At the r2SCAN level, the (11-20) face of trigonal CaScCu2Ge2 [P-3m1, #164] (d_slab = 4.2 Å) shows a workfunction of 3.74 eV.
At the HSE06 level, a neutral Rh-site vacancy in tetragonal RhCu4 [I4/m, #87] (calculated in a cell of 30 atoms) shows a density of states N(E) averaged over approximately E_F ± 0.4 eV of 0.290 states/eV per atom.
According to r2SCAN, the (0001) face of hexagonal MgNi3 [P63/mmc, #194] (d_slab = 8.2 Å) has a surface formation energy of 1.74 J m-2.
At the r2SCAN level, orthorhombic HfZrTi2Nb4Ge4 [Amm2, #38] shows an atomic volume of 17.7 Å³/atom.